Simulation summary

crystal; symmetry; system; functional; remark; defect concentration for a 10% reduction in lattice thermal conductivity at room temperature [cm^-3]; defect concentration for a 50% reduction in lattice thermal conductivity at room temperature [cm^-3]
β-Si3N4; P63/m; Ge on Si's site, neutral, averaged over directions; HSE06 (partly with r²SCAN force constants) + T-matrix and Boltzmann transport; "the same calculation in r2SCAN missed its lab check; this method makes the pure crystal's conductivity far too high; a defect's relative effect may be much too large"; 7.5e+18; 1.2e+20